Simulation summary

Q: What does r²SCAN+rVV10 on r²SCAN geometries give for (111) cleavage with Ni replacing Ir atoms at the fracture plane in Ir (space group Fm-3m, #225) (Γ_Ni = 3.91 nm⁻² (1 per 4 primitive 2D cells), cell charge q = 0, cleaved between atomic planes spaced by 2.22 Å) (remark: not checked against measurements; r2SCAN probably overstates the clean faces' magnetism)?
A: The ideal work of separation to form two relaxed surfaces is 5.89 J m-2.

Task: estimate the HSE06 hybrid DFT result for germanium replacing aluminum complexed with germanium replacing aluminum in alpha-Al2O3 (space group R-3c, #167) (charge -1, spin 1/2, about C1 symmetry, nucleus: O with 3 Al at 1.82 to 1.94 Å and 1 Ge at 2.04 Å, 2.04 Å from the atom with the most spin) (remark: this charge is never the stable one).
Answer: a_iso(¹⁷O) -162 MHz, ¹⁷O anisotropic HFCC A_aniso (A∥ = A_iso + 2A_aniso) -25.7 MHz, oxygen-17 quadrupole coupling constant (QCC) 2.21 MHz, asymmetry parameter η 0.60, ∫(ρ↑ − ρ↓) dV over the atom's Voronoi cell 0.155 electrons and s contribution to the site's PAW-sphere spin magnetisation 0.018 electrons

Q: What does r2SCAN meta-GGA give for a Zn atom (bonded to 4 O; to 5 O without the defect; 2.28 Å from the defect) at interstitial H (charge +1; as a hydroxyl; nearest metals Zn at 2.3 Å, Zn at 2.4 Å, Zn at 2.8 Å, Zn at 2.8 Å and Zn at 2.8 Å) in amorphous InZnO_x (In/Zn = 1/5) (remark: such values missed their lab check; a learned potential made the glass)?
A: The ⁶⁷Zn quadrupole coupling constant (C_Q) is 26.8 MHz and the electric field gradient asymmetry parameter is 0.34.

Q: What does PBEsol ΔSCF on r²SCAN+rVV10 geometries give for an F atom (in HF, which has no bond to the surface; bonded to H; accepting 2 H bonds from O, donating an H bond to O) of reacted atomic F (turned into HF (with H from the slab, with no bond to the surface)) on α-cristobalite SiO2 (101) with silanol number αOH = 4.9 nm⁻² (single silanols) (adsorbed at a surface density of 0.61 × 10¹⁴ per cm²) (remark: its lab check passed, but had no case like this; other products may be lower; less sure, as electrons probably drifted into a level that the hole pulls down)?
A: The F 1s binding energy (referenced to the vacuum level of the adsorbate-free surface, calibrated to one measured line) is 692.02 eV.

Q: What does r²SCAN+rVV10 give for a T-phase (P4mm) PbTiO3 (001) layer between two grounded Rh (001) contacts (TiO2-terminated bottom, PbO-terminated top, 16 cation monolayers, fcc Rh electrodes strained to match the film, abrupt single-domain supercell) (remark: not checked against measurements; carriers spilled into the film in r2SCAN+rVV10, so barriers and fields reflect a pinned band edge, not the interface)?
A: The difference in average electron barrier height of the two interfaces (polarization up minus down) is 0.64 eV and the top-contact voltage for zero energy difference between opposite polarizations, to linear order is 0.55 V.

Q: What does DFT (PBEsol) give for the band of the rock of BH2 bonded to two Ge (mixed with the twist of BH2 bonded to two Ge; one mode per cell) at the reacting site after the step B2H6(g) → BH3* + BH3(g) (at two bonded surface atoms (bare Ge and bare Ge)) on otherwise H-covered Si(110) (1.3 nm² cell) (remark: the product may have lower forms)?
A: The band position (harmonic approximation) is 588 1/cm.

Task: estimate the HSE06 hybrid DFT result for a missing oxygen atom near the interface of o-Hf0.5Zr0.5O2(100) on a-Al2O3 (distance to interface 1 = 0.7 Å, in a-Al2O3, nearest neighbors 2 × Al, 1 × Hf) (remark: one site in one model; the glass itself may hold the carrier; this method missed its lab check).
Answer: trap energy above the o-Hf0.5Zr0.5O2 valence band maximum, +1/0 transition 4.76 eV, trap depth ε(+1/0) below the o-Hf0.5Zr0.5O2 CBM 0.81 eV, (+1/0) charge transition level above the VBM of amorphous Al2O3 4.40 eV and trap depth below the conduction band of amorphous Al2O3, +1/0 transition 1.03 eV

Task: estimate the DD-r²SCAN result for the hydrogen interstitial complexed with barium replacing hafnium in baddeleyite-type HfO2 (lowest formation energy configuration for each q) (remark: not checked against measurements).
Answer: lowest principal value of the elastic dipole tensor for q = -3, EF = E_VBM (positive = expansive) 25.9 eV, P2 (principal elastic dipole components ordered P1 ≤ P2 ≤ P3, positive = expansive), q = -3, EF = E_VBM 27.9 eV and elastic dipole tensor, max. principal value (q = -3, EF at VBM, > 0 for expansion) 39.9 eV

Task: estimate the B3LYP-D4/C-PCM result for the aqueous cleavage of the Zr-O bond of Zr(OH)F2-OZr(OH)3 (a cluster model of ZrO2) by HF2⁻ (3 further explicit waters, etchant at 1 mol/L, a path on which the metal first binds the new group) (remark: this method missed its lab check; the metal has fewer neighbors than in many solids, so may react far more easily than its film; the metal may hold too few waters; ωB97M-V's barriers on metals are below measured ones; forms with a further bridge, which can be much lower, were left out).
Answer: G(top) − G(bottom) at 25 °C for the two points that set the ωB97M-V barrier 52.5 kJ mol⁻¹

Q: What does r²SCAN+rVV10 give for the band of the antisymmetric Si-C stretch of CH3 bonded to Mo and Si (one mode per cell) at the reacting site before the step F* + SiMe3* → SiMe3F (earlier: SiMe3F dissociates at its bond to F) on bare molybdenum (110) substrate (supercell cross-section 1.1 nm²)?
A: The mean length of the bonds involved in the stretch is 1.919 Å and the longitudinal interatomic force constant (Cartesian IFC) of the bond is 10.0 eV/Å².

Task: estimate the binary-encounter-Bethe (BEB) theory on G0W0 levels//ωB97X-D3(BJ) result for gaseous SOF4 (name: thionyl tetrafluoride) (remark: this method missed its lab check).
Answer: maximum total EI cross section 8.29 Å²

Task: estimate the rev-vdW-DF2 result for the elementary step SiF3I* → SiF3* + I* on the Si-terminated (210) surface of HfSi (cell with b < c < a) (remark: this method missed its lab check).
Answer: activation energy from the adsorbed reactant 0.16 eV and energy of the activated complex relative to the reactant in the gas phase -0.54 eV

Q: What does HISS + transition-state theory with r²SCAN prefactors give for amorphous indium zinc oxide (In:Zn = 2:1 in atomic ratio) with interstitial fluorine (site mean) (remark: a learned potential made the glass; not checked against measurements; a lower hop is often missed; one hop doesn't show how mobile it is)?
A: The lg of the lowest-barrier F migration-hop rate in s⁻¹, charge -1, at 100 °C is -1.4, the lg of the lowest-barrier F migration-hop rate in s⁻¹, charge -1, at 250 °C is 2.7 and the lg of the lowest-barrier F migration-hop rate in s⁻¹, charge -1, at 400 °C is 5.0.

Q: What does ωB97X-D3(BJ) give for the gas-phase oxidative addition Pt(CH3)2 + H2S → PtH(CH3)2(SH) (remark: a species has a lower, rearranged form; the path may end in a higher isomer of the product)?
A: The ΔrS(298 K, 1 bar) is -143.1 J/(mol K) and the vibrational zero-point term in ΔrH is 11.6 kJ mol⁻¹.

Q: What does HSE06-D3(BJ)//r²SCAN+rVV10 give for the reaction Mn* + Cl* + CH3COOH(g) → Mn(CH3COO)* + HCl(g) at a top Mn atom (originally bonded to 5 Cl) on MnCl2(10-14) slab (1.58 nm^2 surface supercell) (remark: not checked against measurements)?
A: The ΔE_rxn for the ligand-uptake step is 0.15 eV.

Task: estimate the PBEsol on HSE06 geometries result for titanium replacing silicon complexed with beryllium replacing silicon in 4H-SiC (space group P6_3mc, #186) (4H polytype, charge 0, spin 1, on the hexagonal site of Si and the quasi-cubic site of Si, about Cs symmetry, nucleus: Be with 4 C at 1.79 to 2.05 Å, part of the defect, 2.04 Å from the atom with the most spin).
Answer: isotropic hyperfine coupling constant for ⁹Be 1.70 MHz, ⁹Be anisotropic hyperfine parameter b (A∥ = a + 2b) 0.50 MHz, ⁹Be quadrupole coupling constant -1.07 MHz and ∫(ρ↑ − ρ↓) dV over the atom's Voronoi cell 0.093 electrons